Computed values

formula  system  method  remark  minimum single-hop migration barrier of H among metal sites, q = +1 [eV]  lowest single-hop barrier from metal-bound H to hydroxyl, charge state +1 [eV]
substitutional H on an O site (H_O) in low-density amorphous InGaZnO₄ (5.53 g/cm³)  site average  HSE06 (relaxed in HSE06)  a learned potential made the glass; not checked against measurements  1.45  1.15